{"formula": "Mo contact on Ga2AsSb(110)", "xc": "r2SCAN", "interface energy [J/m²]": 1.29}
{"formula": "Pd3B on GaP(001)", "xc": "r2SCAN", "interface energy [J/m²]": 0.48}